DFT results

crystal, case, theory, remark, result
a shorted capacitor of wurtzite Al0.67Sc0.33N (0001) between Pd(110) electrodes, "8 cation planes thick, ordered alloy with zigzag chains of the rarer cation, fcc Pd strained to fit the film, abrupt single-domain model", RPBE on r2SCAN+rVV10 geometries, the same calculation in HSE06 missed its lab check; the electrode is strained by up to 5.6%; an electrode reconstructed, Schottky barrier for electrons Φ_Bn (P away from the contact) 1.97 eV; conduction-band offset from the electrode Fermi level (P toward the interface) 1.25 eV; p-type Schottky barrier with polarisation pointing away from the interface 0.73 eV; E_F − E_V at the interface that the polarisation points towards 1.45 eV
ferroelectric Pca2_1 HfO2(111) film sandwiched between Ru(0001) electrodes under short-circuit conditions, "6 cation planes thick, hcp Ru strained to fit the film, abrupt single-domain model, polarization counted from cubic fluorite, with 1/2 O added for each outermost cation at its top interface, polarized toward the top interface", TASK on r2SCAN+rVV10 geometries, the same calculation in HSE06 missed its lab check, Schottky barrier for electrons Φ_Bn (P away from the contact) 2.73 eV; conduction-band offset from the electrode Fermi level (P toward the interface) 3.37 eV; p-type Schottky barrier with polarisation pointing away from the interface 3.14 eV; E_F − E_V at the interface that the polarisation points towards 2.51 eV
(0001)-oriented wurtzite Al0.67Sc0.33N between shorted (110)-oriented tungsten electrodes, "8 cation planes thick, ordered alloy with zigzag chains of the rarer cation, bcc W strained to fit the film, abrupt single-domain model, with 1/3 N added for each outermost cation at its top interface, polarized toward the top interface", PBEsol with a finer k-mesh on r2SCAN+rVV10 geometries, the same calculation in HSE06 missed its lab check, Schottky barrier for electrons Φ_Bn (P away from the contact) 0.73 eV; conduction-band offset from the electrode Fermi level (P toward the interface) 1.32 eV; p-type Schottky barrier with polarisation pointing away from the interface 2.13 eV; E_F − E_V at the interface that the polarisation points towards 1.54 eV
zero-bias junction of FE Hf0.5Zr0.5O2(001) (Pca2_1) with Ti-terminated TiN(111) on both sides, "8 cation planes thick, ordered alloy, at +1% biaxial strain, rock-salt TiN strained to fit the film, abrupt single-domain model, polarization counted from cubic fluorite", PBEsol with a finer k-mesh on r2SCAN+rVV10 geometries, the same calculation in HSE06 missed its lab check, Schottky barrier for electrons Φ_Bn (P away from the contact) 0.66 eV; conduction-band offset from the electrode Fermi level (P toward the interface) 0.62 eV; p-type Schottky barrier with polarisation pointing away from the interface 3.39 eV; E_F − E_V at the interface that the polarisation points towards 3.43 eV
a shorted capacitor of tetragonal (P4mm) PbZr0.5Ti0.5O3 (001) between O-ended IrO2(101) electrodes, "11 cation planes thick, ending in (Zr,Ti)O2, ordered alloy, rutile IrO2 strained to fit the film, abrupt single-domain model", LDA on r2SCAN+rVV10 geometries, the same calculation in HSE06 missed its lab check; the electrode is strained by up to 5.9%; an electrode reconstructed, Schottky barrier for electrons Φ_Bn (P away from the contact) 1.57 eV; conduction-band offset from the electrode Fermi level (P toward the interface) 0.52 eV; p-type Schottky barrier with polarisation pointing away from the interface 0.77 eV; E_F − E_V at the interface that the polarisation points towards 1.82 eV
a shorted capacitor of wurtzite Zn0.67Mg0.33O (0001) between Si-ended NiSi2(111) electrodes, "8 cation planes thick, ordered alloy with zigzag chains of the rarer cation, fluorite-type NiSi2 strained to fit the film, abrupt single-domain model", PBEsol on r2SCAN+rVV10 geometries, "the same calculation in HSE06 missed its lab check; carriers spilled into the film in r2SCAN+rVV10, so barriers and fields reflect a pinned band edge, not the interface", Schottky barrier for electrons Φ_Bn (P away from the contact) -0.35 eV; conduction-band offset from the electrode Fermi level (P toward the interface) -0.38 eV; p-type Schottky barrier with polarisation pointing away from the interface 1.98 eV; E_F − E_V at the interface that the polarisation points towards 2.01 eV
shorted capacitor of tetragonal (P42/nmc) Hf0.5Zr0.5O2 (100) between RuAl(110) electrodes, "8 cation planes thick, ordered alloy, clamped to the polar phase's lattice, pseudocubic indices, fourfold axis in the plane along the polar phase's long axis, CsCl-type RuAl strained to fit the film, abrupt single-domain model", LDA on r2SCAN+rVV10 geometries, the same calculation in HSE06 missed its lab check, mean electron SBH of the two contacts 1.00 eV; hole injection barrier averaged over the top and bottom electrodes 3.21 eV
a shorted capacitor of wurtzite Al0.67Sc0.33N (0001) on Pt(111) and under Au(111), "8 cation planes thick, ordered alloy with zigzag chains of the rarer cation, fcc Pt and fcc Au strained to fit the film, abrupt single-domain model, polarized away from the top interface", spin-polarized r2SCAN+rVV10 on geometries relaxed without spin, the same calculation in HSE06 missed its lab check, Schottky barrier for electrons Φ_Bn (P away from the contact) 2.31 eV; conduction-band offset from the electrode Fermi level (P toward the interface) 2.11 eV; p-type Schottky barrier with polarisation pointing away from the interface 0.93 eV; E_F − E_V at the interface that the polarisation points towards 1.14 eV
(0001)-oriented wurtzite Al0.75Y0.25N between short-circuited nitrogen-terminated ZrN(111) electrodes, "thickness: 8 cation planes, alloy ordering: zigzag chains of the minority cation, electrodes: B1 ZrN strained to the film, domain state: single", RPBE on r2SCAN+rVV10 geometries, the same calculation in HSE06 missed its lab check; an electrode reconstructed; an interface reacted, Schottky barrier for electrons Φ_Bn (P away from the contact) 2.47 eV; conduction-band offset from the electrode Fermi level (P toward the interface) 1.70 eV; p-type Schottky barrier with polarisation pointing away from the interface 0.42 eV; E_F − E_V at the interface that the polarisation points towards 1.19 eV
a shorted capacitor of wurtzite Al0.67Sc0.33N (0001) on Mo(110) and under W(110), "8 cation planes thick, ordered alloy with zigzag chains of the rarer cation, bcc Mo and bcc W strained to fit the film, abrupt single-domain model, polarized toward the top interface", LDA on r2SCAN+rVV10 geometries, the same calculation in HSE06 missed its lab check, Schottky barrier for electrons Φ_Bn (P away from the contact) 0.82 eV; conduction-band offset from the electrode Fermi level (P toward the interface) 1.18 eV; p-type Schottky barrier with polarisation pointing away from the interface 2.00 eV; E_F − E_V at the interface that the polarisation points towards 1.64 eV
ferroelectric Pca2_1 ZrO2(001) film sandwiched between Mo(110) electrodes under short-circuit conditions, "8 cation planes thick, bcc Mo strained to fit the film, abrupt single-domain model, polarization counted from cubic fluorite, with 1/2 O added for each outermost cation at its top interface, polarized away from the top interface", HSE06 band edges on the r2SCAN+rVV10 line-up, this method missed its lab check, Schottky barrier for electrons Φ_Bn (P away from the contact) 1.68 eV; conduction-band offset from the electrode Fermi level (P toward the interface) 1.87 eV; p-type Schottky barrier with polarisation pointing away from the interface 3.86 eV; E_F − E_V at the interface that the polarisation points towards 3.67 eV
"shorted metal/Al0.67Sc0.33N/metal structure ((0001)-oriented wurtzite film, Ru(0001) electrodes)", "8 cation planes thick, ordered alloy with zigzag chains of the rarer cation, hcp Ru strained to fit the film, abrupt single-domain model, with 1/3 N removed for each outermost cation at its top interface, polarized away from the top interface", RPBE on r2SCAN+rVV10 geometries, the same calculation in HSE06 missed its lab check, Schottky barrier for electrons Φ_Bn (P away from the contact) 1.16 eV; conduction-band offset from the electrode Fermi level (P toward the interface) 1.57 eV; p-type Schottky barrier with polarisation pointing away from the interface 1.82 eV; E_F − E_V at the interface that the polarisation points towards 1.42 eV